Simulation summary

Al2ZrO5 (C2/c)
functional: DFT-HSE06
computed minimum direct energy gap: 5.02 eV
computed E_g^SOC: 4.68 eV